Simulation summary

MoO2Cl2 adsorbed on Si-terminated Mo3Si(110) precovered with 3.7 N(CH3)2 per nm², 1.35 nm² cell; rev-vdW-DF2 (remark: the layer rearranges into a higher form than its reference, and a lower one may exist; the search may have missed a lower arrangement of the layer); minimum adsorbate–surface Mo–Si distance 2.44 Å; nearest-neighbour distance from adsorbate Mo to surface Mo 2.69 Å; minimum adsorbate–surface O–Si distance 1.70 Å; minimum adsorbate–surface O–Mo distance 2.15 Å; Mo–Cl bond distance in the adsorbate 2.41 Å; Mo–O bond distance in the adsorbate 2.06 Å